Q: What does HSE06 hybrid DFT give for Hg1 Rb2 Sn1 Te4 (space group I-42m)?
A: The calculated smallest valence-to-conduction band separation at the same k-point is 1.58 eV.